First-principles data

monoclinic LaZr2CrN4 (space group P21/m, #11), P_N (next to 1 Cr), sublattice concentration 1/16; SevenNet-l3i5 (machine-learned potential); ΔE_sub 1.6 eV
monoclinic Hf8C4N3 (space group C2/m, #12), Nb_Hf (next to 4 C and 1 N), sublattice concentration 1/16; r2SCAN+SOC; near-Fermi-level density of states (DOS, window half-width ≈ 0.4 eV) 0.225 states/eV per atom